C3ScW2Y (Cm) by r²SCAN → field gradient Vzz (Y) -3.29 ×10²¹ V/m², field gradient's asymmetry (Y) 0.12, field gradient Vzz (Sc) 1.00 ×10²¹ V/m², field gradient's asymmetry (Sc) 0.12, quadrupole coupling size (Sc) 5.33 MHz, highest NQR line (Sc) 1.14 MHz
AuBrF6 (P2_1) by HSE → calculated least direct gap 3.93 eV, calculated band gap with spin-orbit coupling 3.94 eV, calculated least direct gap with spin-orbit coupling 3.97 eV
K2O19Si8Zn2 (C2) by r²SCAN → distance to the next valence band 0.01 eV
ClMoO4Sm (C2/m) by HSE (remark: 4f levels left out) → calculated band gap 3.92 eV
GaSb (R-3m) by r2SCAN+rVV10 → quadrupole coupling size (Sb) 303 MHz, highest NQR line (Sb) 90.8 MHz
CuFeIrS4 (Imma) by r²SCAN → calculated band gap with spin-orbit coupling 0.00 eV
AgAu2La2 (P4/mbm) by r²SCAN → interband ε2 (0.5 eV) 91, interband ε2 (0.75 eV) 48, interband ε2 (1 eV) 26, interband ε2 (1.25 eV) 23, interband ε2 (1.5 eV) 14, interband ε2 (2 eV) 9.0
Br6CaPuRb (P-31c) by r2SCAN+rVV10 → electron mass (in the ab plane) 46 m_e